DFT results

Within rVV10, an ultrathin sheet of Br₆Ca₂Mn [C2/m] (1 layer) is found to have a formation energy of -1.82 eV/atom.
Within PBEsol, alpha-BiClO₃Se is found to have a formation energy of -1.07 eV/atom.
V12Al3Sn [Fm-3] was studied in optB88-vdW (remark: doubtful: it includes the strain energy of another functional's geometry), where its formation energy equals -0.11 eV/atom.
Co₂Cu₂Ni₃Ru [C2/m] was studied in SevenNet-l3i5 (machine-learned potential), where its formation energy equals 0.11 eV/atom.